Computed values

Formula, System, Method, Remark, Segregation energy relative to a substitutional site in bulk Mo (negative = favorable segregation) [eV]
chromium at the Σ11 (113)[1-10] symmetric tilt boundary of body-centered cubic Mo, "substituted for the most compressed Mo atom, one solute atom per 0.99 nm² of grain boundary", r2SCAN meta-GGA, this method missed its lab check, -0.78